Calculated properties

According to MS2, LiScAuAl in F-43m has an enthalpy of formation of -0.67 eV per atom.
According to MACE-MPA-0 (machine-learned potential), trisilver phosphide in Pmmn has an enthalpy of formation of 0.19 eV per atom.